With evGW0@PBEsol, we obtain for LaSeH in P-6m2, #187 (remark: doubtful: the result may have an error that comes from the set-up or the analysis) a median energy of the optical transitions of 7.052 eV.

Calculations on Sr<sub>2</sub>FeAsO<sub>6</sub> in I4/m, #87 (antiferromagnetic order between adjacent (110) planes) with GW (G₀W₀@r²SCAN) (remark: doubtful: differences from other cells or methods may come from unequal k-meshes, smearings or other settings) yield a median energy of the optical transitions of 8.373 eV.

Calculations on POCl3 in Pmn21 (at 4.5 GPa) with mBJ yield a median energy of the optical transitions of 11.95 eV.

With DFT (PBEsol), we obtain for CdZnSSe in P63mc (on the lattice of MgZnSSe) a median energy of the optical transitions of 5.530 eV.

With GAM, we obtain for TeO<sub>2</sub> (tellurium(IV) oxide) in P4<sub>2</sub>/mbc, #135 a median energy of the optical transitions of 6.234 eV.

With DFT (PBEsol), we obtain for potassium sodium yttrium chloride (K<sub>2</sub>NaYCl<sub>6</sub>) in R-3, #148 a median energy of the optical transitions of 9.200 eV.

With TASK, we obtain for SrO<sub>2</sub> (strontium dioxide) in Pnma, #62 a median energy of the optical transitions of 11.85 eV.

Calculations on cadmium hafnium fluoride (CdHfF<sub>6</sub>) in P4/mmm, #123 (ordered, space group P4/mmm, 67% unlike pairs) with r2SCAN meta-GGA yield a median energy of the optical transitions of 12.67 eV and an energy relative to the Fm-3m order of 63.42 meV/atom.

With r2SCAN meta-GGA, we obtain for SrW2S6 in C2/m a median energy of the optical transitions of 3.200 eV.

With r2SCAN meta-GGA, we obtain for cubic trisilver phosphate (uniaxially strained by -0.8% along [001]) a median energy of the optical transitions of 8.301 eV, an energy relative to the unstrained cell of 0.209 meV/atom and a uniaxial stress, positive in tension of -0.505 GPa.

With DFT (PBEsol), we obtain for magnesium lanthanum tantalum oxide (Mg<sub>2</sub>LaTaO<sub>6</sub>) in R-3, #148 a median energy of the optical transitions of 7.842 eV.

Calculations on Mg<sub>2</sub>Pb<sub>2</sub>S<sub>2</sub>TeSe in Pm, #6 with r2SCAN meta-GGA yield a median energy of the optical transitions of 4.609 eV.